Computed values

compound	system	functional	remark	result
cubic BAs	Mn_i, in the lowest-energy configuration along its migration path	HSE06	not checked against measurements	relaxation volume of the defect with charge 0 10.9 Å3
hydroxyl-covered β-Ga2O3(010) surface bearing 5.8 terminal and 5.8 bridging OH groups nm⁻²	reaction O-H* + In(acac)3 → O-In(acac)2* + Hacac (first ligand exchange), surface cell area 1.37 nm²	rev-vdW-DF2//r²SCAN+rVV10	not checked against measurements; a bond of the adsorbed molecule has already changed	adsorption energy prior to reaction, negative for binding -1.73 eV
amorphous Ga-Zn oxide (Ga:Zn = 5:1)	O atom (bonded to 1 Ga and 2 Zn; 3.24 Å from the defect) at interstitial H (charge -1; as a hydroxyl; nearest metals Ga at 2.3 Å, Ga at 2.4 Å, Ga at 2.4 Å, Zn at 2.7 Å and Ga at 3.1 Å)	LAK on r²SCAN geometries	such values missed their lab check; a learned potential made the glass; metals trap two of the electrons; includes a lasting rearrangement of the glass	¹⁷O NMR quadrupolar coupling parameter C_Q 4.65 MHz
HCOOH on the (111) face of fluorinated bixbyite Y2O3 with 3.1 bridging F/nm²	undissociated, 0.52 molecules/nm²	r²SCAN+rVV10	at best metastable, as a reacted form is lower in r2SCAN+rVV10	shortest bond from adsorbate O to surface Y 2.24 angstrom; shortest bond from adsorbate C to surface O 1.44 angstrom; maximum adsorption-induced C–O bond length change 0.147 angstrom; maximum adsorption-induced O–H bond length change -0.006 angstrom; maximum adsorption-induced C–H bond length change 0.006 angstrom